Calculated properties

Crystal; System; Functional; Remark; Initial-state ΔBE(O 1s) vs. the O mean in the defect-free film [eV]; Initial-state chemical shift of the O 1s XPS binding energy from the same atom's defect-free value [eV]
amorphous InGaZnO4 (cooled at 270 K/ps); "O atom (bonded to 2 In and 1 Zn; 2.76 Å from the defect) at an O vacancy (charge +2; the missing O was bonded to 2 In and 1 Ga; nearest metals In at 2.6 Å, In at 2.6 Å, Zn at 2.8 Å, In at 2.9 Å and Ga at 3.1 Å)"; DFT (r2SCAN); "not checked against measurements; a learned potential made the glass; without the cell's charged background, about 0.2 eV higher per unit of positive charge; with the core hole its sign may differ"; 0.46; 0.48